Simulation summary

r²SCAN run on LiIr2B in P4/mmm, along: 0 0 1 finished: c-axis ideal tensile strength σ_ideal = 14.8 GPa, critical strain at the ideal tensile strength = 16 %
r²SCAN+U run on monoclinic V2CoO5 in C2/c finished: bulk modulus B = 136 GPa
r²SCAN+U+rVV10 run on triclinic CoSO4F in P-1 finished: bulk modulus B = 58 GPa
HSE run on orthorhombic CoNaO2 in Pna21 finished: net spin moment = 0.0 μ_B/atom
r²SCAN run on hexagonal Zr2CN4 in P63/mmc finished: ρ_calc = 4.73 g cm⁻³, E_hull (compound itself excluded from the hull) = -74 meV atom⁻¹, cohesive energy E_c = 6.73 eV atom⁻¹
r²SCAN run on tetragonal InCo2Pr2 in I41/amd (remark: 4f moments left out) finished: net spin moment = 0.4 μ_B/atom
r²SCAN run on orthorhombic BiCdNa (2 0 1) surface in Pnma finished: surface energy per unit area = 0.3 J/m2
r²SCAN run on cubic ZnMn2Li (1 1 1) surface in F-43m finished: surface energy per unit area = 1.2 J/m2
r²SCAN+U run on trigonal TiPdO2 in P-3m1 (remark: the magnetic order is undecided) finished: maximum local magnetic moment = 0.50 Bohr magnetons, magnetization = 0.10 T, magnitude of the spin polarisation of the Fermi-level density of states = 80 %, lowest energy among non-FM spin configurations, referenced to FM = 0.0 meV per magnetic atom
r²SCAN run on tetragonal Pd5NiTe in P4/mmm finished: mean atomic volume = 16 Å³ per atom
r²SCAN run on hexagonal PdMn3 in P63/mmc finished: maximum local magnetic moment = 4.02 Bohr magnetons, magnetization = 0.73 T, magnitude of the spin polarisation of the Fermi-level density of states = 30 %, lowest energy among non-FM spin configurations, referenced to FM = -183 meV per magnetic atom
r²SCAN+rVV10 run on AgSbSe in Pnma finished: calculated E_g (direct) = 0.17 eV